ZnGaBi (F4̄3m) | SevenNet-0 (machine-learned potential) | volume 25.5 Å³ per atom
Mg₅Zn (P4/mmm), neutral H interstitial defect (Hᵢ), 54-atom cell, Zn-rich growth conditions | DFT-r2SCAN | formation energy 0.07 eV
Pd₄AuIn (C2/m) | DFT-r2SCAN | shortest distance between two atoms 2.807 Å
Mg₂ZnO₃, (001)-oriented slab, thickness ≈ 13 Å, indexed as {100} in the underlying cubic cell | HSE12s | calculated smallest direct gap 4.441 eV
KC₂N₅H₄O₆ (P1) | r²SCAN+D3(BJ) (remark: doubtful) | hole mass (harmonic mean over directions) 4.008 m_e
TaCo₇ (Fm3̄m), neutral vacant Co site (Va_Co) (next to 12 Co), 32-atom cell, Ta-rich growth conditions | DFT-r2SCAN | formation energy 1.86 eV
Sc₂V₂O₇(010) surface (C2/m), t_film = 4.4 Å | DFT-HSE06 | mean distance to the nearest neighbour 1.832 Å | distance between the film's outermost nuclei 3.073 Å | shortest distance between two atoms 1.747 Å
ZrCu2Ga (Fm-3m) | r²SCAN+SOC | formation energy -0.33 eV per atom
Y₂Cu₃Al₂ (C2/m) | PET-MAD-S 1.6 (machine-learned potential) | elastic Debye temperature 324.0 K
Pd₂Ag₇ (P6̄2m), neutral vacant Ag site (Va_Ag) (13-fold site), 27-atom cell, Ag-rich growth conditions | PET-OMat-S (machine-learned potential) | formation energy 1.12 eV
TiV₂Ir(110) surface (Ama2), t_film = 5.9 Å | r²SCAN+SOC | density of states within about 0.2 eV of the Fermi level 1.197 states/eV per atom
Ca4IrO6 (R-3c), Bi substituting for Ir, 1 in 4 | r²SCAN+D3(BJ)-ATM (remark: doubtful: it includes the strain energy of another functional's geometry) | substitution energy 0.73 eV
UHg₂(101̄0) surface (P6/mmm), t_film = 13.2 Å | DFT (LDA) | surface energy 1.30 J/m²
CaMn₂SnO₆ (R3), Mg dopant on a Mn site (Mg_Mn) (site 2 of 2), substituted fraction x = 1/8 | DFT-r2SCAN | net spin moment of the cell 27 μB | largest spin moment on one atom 4.091 μB
LaAuCu₄ (F4̄3m), neutral Au-on-Cu antisite (Au_Cu), 24-atom supercell | DFT-PBEsol | density of states within about 0.4 eV of the Fermi level 0.442 states/eV per atom
Ag₄Cu (C2/m) | DFT-r2SCAN | formation energy 0.04 eV per atom
TiTaAlC (P6̄m2) | rMS-RPBEl | density of states within about 0.4 eV of the Fermi level 0.321 states/eV per atom
Ti₂Pt₂S₃Se₅ (Pm) | GFN1-xTB (tight binding) | density of states within about 0.4 eV of the Fermi level 0.986 states/eV per atom
ZrTa3C4 (I4/mmm), neutral Ta vacancy (site 1 of 2), 40-atom cell, from the pure elements | r²SCAN+D3(BJ)+SOC (remark: doubtful: it includes the strain energy of another functional's geometry) | formation energy 4.97 eV
Sc₂Ti₆As₃P (Amm2) | PET-OMAD-S (machine-learned potential) | shear modulus (Hill average) 66.59 GPa | Young's modulus (Hill average) 168.9 GPa | highest zone-centre vibration of the computed cell 347.8 cm⁻¹ | energy of mixing from ScTi3As2 and ScTi3P2 in the I4mm structure 6.408 meV/atom | Poisson's ratio (Hill average) 0.268 | longitudinal speed of sound in a polycrystal 6.212 km/s
Y₈AuGe₅ (I4̄), neutral vacant Y site (Va_Y) (next to 3 Ge), 28-atom host supercell, chemical potentials taken from the elemental phases | BEEF-vdW (remark: doubtful: it includes the strain energy of another functional's geometry) | formation energy 2.60 eV
Ag₇Cu(100) surface (Cmmm), t_film = 7.8 Å | DFT (LDA) | work function 4.73 eV
CsCl-type VRu, Cr dopant on a vanadium site (Cr_V), substituted fraction x = 1/16 | DFT-PBEsol | substitution energy 0.49 eV
SnTe₃ (P4/nmm) | DFT-r2SCAN | volume 32.3 Å³ per atom